Simulation summary

crystal; symmetry; system; method; remark; result
hydrolysis of the Ge–O bond in the GeO2 cluster model Ge(OH)F2-OGe(OH)3 by H2O in aqueous solution; -; pure water, 3 explicit water molecules added, via the associative pathway; r2SCAN-D4/SMD//B3LYP-D4; "this method missed its lab check; in ωB97M-V/SMD it lies below a neighboring minimum, so is no barrier from that side"; "free energy of the H-transfer transition state TS3 relative to the isolated reactants at 25 °C -15.2 kJ mol⁻¹; ΔG‡ of TS4 (H transfer) measured from the separated reactants at 25 °C -8.8 kJ mol⁻¹"
HfO4Zr; Pc, monoclinic; Rh_Hf, polar orthorhombic phase, Hf and Zr in alternate (001) planes, charge -3, atom: O with 1 Rh at 2.07 Å, 1 Hf at 2.08 Å and 2 Zr at 2.10 to 2.26 Å, 2.1 Å from the defect; r2SCAN ΔSCF; such values missed their lab check; "O 1s XPS chemical shift vs. the equivalent site in the defect-free crystal -0.54 eV; O 1s core-level shift with respect to the site-averaged pristine bulk value -0.31 eV; initial-state O 1s binding-energy shift with respect to the corresponding site in the pristine crystal -0.39 eV; final-state term of the O 1s CLS (referenced to the equivalent site in the defect-free bulk) -0.15 eV"
t-HfO2:Sc (P42/nmc) with 6.25% Sc on the cation sublattice and 1.56% charge-compensating V_O on the O sublattice; -; 0 GPa, Hf30Sc2O63 quasirandom supercell, single configuration; HSE06 on r2SCAN+rVV10 geometries; not checked against measurements; computed Eg (counting any defect levels) 5.8 eV
B2Ti; P6/mmm, hexagonal; vacancy-assisted Ni migration, substitutional on the Ti site, paired with V_Ti; optB86b-vdW on r2SCAN geometries; "not checked against measurements; may not be converged with the cell's size"; Eb(solute–vacancy), with Eb > 0 for attraction 0.10 eV
unsupported (110) nanosheet comprising 4 cationic layers of orthorhombic Pbcn-ZrO2; -; clean slab, indexed to a 5.0 × 5.6 × 5.2 Å bulk cell; PBEsol on r2SCAN+rVV10 geometries; "not checked against measurements; the Pbcn crystal isn't quite a minimum; it may have no barrier to the lower form; only metastable"; "surface energy γ (mean of both faces) 1.3 J/m^2; energy measured from that of the bulk P21/c monoclinic structure 563.5 meV per cation; magnitude of the vacuum-level step across the film 0.00 eV"
Pd2Si; P-62m, hexagonal; substitutional Si on the Pd sublattice paired with a single Pd vacancy; DFT-r2SCAN; "this method missed its lab check on diffusion in compounds; its lowest form is 2 × Pd vacancy plus Si interstitial; a lower path may exist; may depend on the cell's size; the crystal distorts easily, so it may depend on the cell"; "migration barrier along c 1.41 eV; c-direction migration barrier Em (reference: lowest metastable intermediate on the path) 1.30 eV; ETS for migration along [001], with the unreconstructed defect as the energy zero 0.96 eV"
aqueous oxidation of the Si-H bond of Si-H at a corner of a ten-atom cage cut from silicon and capped with H, as on a (111) face (a cluster model of silicon) by peracetic acid; -; 3 extra explicit waters, c(etchant) = 1 mol/L, oxidation in one step; ωB97M-V/C-PCM//B3LYP-D4; this method missed its lab check; "relative Gibbs energy of the pre-reactive complex (25 °C, separated reactants as zero) 33.8 kJ mol⁻¹; Gibbs free energy change from the separated reactants to the product complex at 25 °C -373.8 kJ mol⁻¹"
reaction AlCl* + H* → Al* + HCl* on Al/Co-terminated CoAl(110); -; -; optB88-vdW//rev-vdW-DF2; this method puts whole depositions too far uphill; ΔE of reaction with adsorbates at infinite separation 2.51 eV
amorphous InGaZnO4 of low density (4.75 g/cm³); -; Ga atom (bonded to 4 O at 1.80 to 1.91 Å), defect-free, quenched sample 2; r2SCAN with semicore states; "such values missed their lab check; a learned potential made the glass"; ⁷¹Ga quadrupolar coupling constant C_Q -21.7 MHz
vitreous Al3O3N; -; reaction Al-N + H2O → Al-OH + H-N of one molecule with one Al-N bond, reaction at Al having 2 Al–O and 2 Al–N bonds, cleaving a representative 1.78 Å bond to N that is 4-fold coordinated by Al at 94°, 110° and 116° to the cleaved bond; rev-vdW-DF2 on r2SCAN+rVV10 geometries; "barely checked against measurements; a learned potential made the glass; other bonds change too; probably about 0.2 eV too low, to judge by coupled cluster on molecules; the search is unsure in glasses with a metal; the attacked bond doesn't fully break; a higher saddle may lie on the way"; "E(TS) − E(free molecule) − E(empty glass) 1.83 eV; transition-state energy above the molecule's lowest state beside the bond 1.34 eV"
180° domain wall on the (10-10) plane in wurtzite Al0.667Mg0.222Ta0.111N; -; zigzag inversion domain boundary (IDB*), single random configuration of 216 sites; r2SCAN+rVV10; -; "a_single-domain 3.218 Å; single-domain lattice parameter c 4.977 Å"
4H-CSi; P63mc, hexagonal; P_Si–F_C pair, 4H polytype, +2 charge state, at the C site with 4 Si neighbors at 1.89 Å and the Si site with 4 C neighbors at 1.89–1.90 Å; DFT-r2SCAN; -; "average net Bader charge of 2 silicon atoms at a distance of 2.4 Å from the defect centre 2.79 e; Bader effective charge of an individual C atom at a distance of 2.4 Å from the defect center -2.42 e; Bader effective charge of an individual Si atom at a distance of 2.6 Å from the defect center 2.55 e; Bader effective charge of an individual C atom at a distance of 2.6 Å from the defect center -2.47 e; Bader effective charge of an individual C atom at a distance of 2.7 Å from the defect center -2.47 e; average net Bader charge of 2 carbon atoms at a distance of 3.0 Å from the defect centre -2.74 e"